PET-OMat-S+D3(BJ) (machine-learned potential) predicts that tetragonal Al2BiLaO6 (space group No. 132) (+0.5% [100] uniaxial strain) has an E(ε) − E(0) of 0.253 meV atom⁻¹ and a tension-positive uniaxial stress of 1.474 GPa.
PET-MAD-S 1.6+D3(BJ) (machine-learned potential) predicts that GeC7 (space group P-43m) (-0.5% biaxial strain in the (001) plane) has an E(ε) − E(0) of 0.935 meV atom⁻¹ and a direction-averaged in-plane stress σip (positive for tension) of -4.210 GPa.
PET-OMat-S (machine-learned potential) predicts that tetragonal NiPtMn6N2 (space group No. 123) ((001) biaxial strain, ε = -2.4%) has an E(ε) − E(0) of 8.909 meV atom⁻¹ and a direction-averaged in-plane stress σip (positive for tension) of -5.015 GPa.
MEAM (force field) predicts that tetragonal Ni9Fe2Mn (space group No. 123) (+1% biaxial strain in (001), no Poisson relaxation) has an E(ε) − E(0) of 2.758 meV atom⁻¹ and a direction-averaged in-plane stress σip (positive for tension) of 3.835 GPa.